{"compound": "CeTh7O16", "space_group": "C2/m", "method": "r²SCAN", "shear modulus of elasticity [GPa]": 91, "modulus of elasticity in tension [GPa]": 237}
{"compound": "RhAuAl3", "space_group": "P3m1, trigonal", "method": "r²SCAN", "shear modulus of elasticity [GPa]": 77, "modulus of elasticity in tension [GPa]": 197}
{"compound": "Ta2Os4IrGeB2", "space_group": "P4/mbm, tetragonal", "method": "r²SCAN", "shear modulus of elasticity [GPa]": 164, "modulus of elasticity in tension [GPa]": 422}
{"compound": "Al7O10", "space_group": "C2/m", "method": "r²SCAN", "shear modulus of elasticity [GPa]": 81, "modulus of elasticity in tension [GPa]": 204}
{"compound": "Ni8Zn3GeSi12", "space_group": "P1, triclinic", "method": "r²SCAN", "shear modulus of elasticity [GPa]": 57, "modulus of elasticity in tension [GPa]": 153}
{"compound": "NiAs-type TiSb", "method": "r²SCAN+rVV10", "shear modulus of elasticity [GPa]": 48, "modulus of elasticity in tension [GPa]": 123}
{"compound": "Ti2IrO6", "space_group": "P42/mnm, tetragonal", "method": "GGA-PBEsol", "shear modulus of elasticity [GPa]": 89, "modulus of elasticity in tension [GPa]": 237}
{"compound": "Li7Zn4GaN6", "space_group": "C222, orthorhombic", "method": "r²SCAN", "shear modulus of elasticity [GPa]": 94, "modulus of elasticity in tension [GPa]": 224}
{"compound": "ordered Sr0.5Ca0.5O2", "space_group": "C2, monoclinic", "method": "r²SCAN", "shear modulus of elasticity [GPa]": 39, "modulus of elasticity in tension [GPa]": 102}
{"compound": "ThHf2O6", "space_group": "P-31m, trigonal", "method": "r²SCAN", "shear modulus of elasticity [GPa]": 74, "modulus of elasticity in tension [GPa]": 194}
{"compound": "Ta5Hg", "space_group": "C2/m, monoclinic", "method": "r²SCAN", "shear modulus of elasticity [GPa]": 43, "modulus of elasticity in tension [GPa]": 119}
{"compound": "Sr7LaIr4Nb4O24", "space_group": "P1", "method": "r²SCAN", "shear modulus of elasticity [GPa]": 65, "modulus of elasticity in tension [GPa]": 175}